Computed values

zinc oxide, Ag substitutional on Zn neighboring a Sn substitutional on Zn (Ag(Zn)–Sn(Zn)), charge +2, spin 1/2, about C1 symmetry, nucleus: Sn with 5 O at 1.96 to 2.15 Å, part of the defect, 3.24 Å from the atom with the most spin by PBEsol on HSE06 geometries (remark: the isotropic part lacks core polarization) → isotropic ¹¹⁹Sn hyperfine coupling constant A_iso 29.7 MHz, axial component b of the tin-119 hyperfine tensor (A∥ = A_iso + 2b) 0.48 MHz